Task: estimate the DFT (LDA) result for a two-dimensional crystal of SSeSn [C2/m] (2 layers thick).
Answer: EA 5.6 eV